Computed values

m-HfO₂(-111) surface with mixed hydroxylation, 2.3 bridging and 2.3 terminal OH per nm², reaction O-H* + VOCl3 → O-VOCl2* + HCl (first ligand exchange), surface supercell of 1.31 nm² by ωB97M-V//r²SCAN+rVV10 (remark: r2SCAN+rVV10 missed its lab check on barriers; a lower path may exist; the products lie above the transition state; the saddle covers only part of the step; the saddle may be that of another motion) => E_act, measured from the start of the reaction coordinate 0.12 eV, apparent barrier referenced to separated reactants -1.23 eV
m-ZrO₂(-111) fluorinated to 18.0 F per nm², reaction Zr(Me2amd)* + F* + H(Me2amd)(g) → Zr(Me2amd)2* + HF(g) (Me2amd = N,N'-dimethylacetamidinate) at a top Zr atom (originally bonded to 6 F; already out on the surface, 6.4 Å from its lattice site), reconstructed surface, 1.33 nm² cell by r²SCAN+rVV10 (remark: not checked against measurements; includes a rearrangement of the surface; the last uptake includes an O atom's return to its site; the surface has many rebuilt forms, and lower ones may exist; the surface is metastable, as it has a lower form) => reaction energy of ligand uptake -0.36 eV
amorphous Ga-Zn oxide (Ga:Zn = 2:1), Ga atom (bonded to 4 O; 2.90 Å from the defect) at interstitial H (charge +1; as a hydroxyl; nearest metals Zn at 2.3 Å, Ga at 2.4 Å, Ga at 2.9 Å, Zn at 3.0 Å and Ga at 3.1 Å) by LAK on r²SCAN geometries (remark: such values missed their lab check; a learned potential made the glass; includes a lasting rearrangement of the glass) => ⁷¹Ga quadrupolar coupling constant C_Q 15.8 MHz
dissociation of [La(C₂H₆O₇P₂)(H₂O)₆]⁺ into [La(C₂H₅O₇P₂)(H₂O)₅], H₂O and H⁺ in water, ligand, in any protonation state: 1-hydroxyethane-1,1-diphosphonate by ωB97M-V/SMD//B3LYP-D4 with no outer waters and a literature proton hydration energy (remark: this method missed its lab check; the method's mean absolute error on like measurements is 4.1 log units) => acid ionization constant (pK_a) at 25 °C 4.7, ΔrG° at 25 °C 26.6 kJ/mol
low-cristobalite SiO₂(101) carrying 4.9 single (Q³) SiOH groups per 100 Å², reaction Zr-O-H* + SiH3(NiPr2) → Zr-O-SiH3* + HNiPr2 (next cycle's ligand exchange; following O-H* + ZrCl4 → O-ZrCl3* + HCl and then O-ZrCl3* + H2O → O-ZrCl2(OH)* + HCl and then O-ZrCl2(OH)* + H2O → O-ZrCl(OH)2* + HCl and then O-ZrCl(OH)2* + H2O → O-Zr(OH)3* + HCl; the grafted Zr is bonded to one O and one OH of the surface), simulation cell of area 1.63 nm² by r²SCAN+rVV10 => reaction-induced change in the cell's outward surface dipole, with any gaseous byproduct removed, relative to the surface before the step -0.07 e Å
bare (111)-oriented rhodium surface, ordered monolayer of the carboxylic acid C12H24O2 (R-COOH → RCOO* + ½ H2, R = undecyl) by r²SCAN+rVV10 on rev-vdW-DF2 geometries (remark: this kind of calculation missed its lab check) => molecular areal density of lowest energy per molecule (candidates 4.02, 4.6 and 5.36) 4.02 molecules/nm²
RuSi (Pm-3m, cubic), carbon atoms randomly occupying ruthenium lattice sites, 12% of Ru sites, equivalent to 6.1 per 100 total lattice sites, no thermal vibrations, isotropic average by r²SCAN + Kubo-Greenwood on PBEsol geometries (remark: the lattice partly rebuilt itself on relaxing) => ρ0 153 μΩ cm, residual resistivity per unit defect concentration 25 μΩ cm per % of sites
near-interfacial V_O defect with one Cl atom added, a-HfO₂ on a-SiO₂, z = 0.3 Å into amorphous HfO₂, with z = 0 at interface 1 by HISS (remark: one site in one model; a lower structure may be missing; not checked against measurements) => energy of reaction for passivation, atoms referenced to Cl₂ molecules, Fermi energy at midgap of a-HfO₂ (negative = exothermic) -1.78 eV, E_reaction (passivation by HCl, −1/2 H₂) at EF = E_midgap of a-HfO₂, negative for exothermic -0.76 eV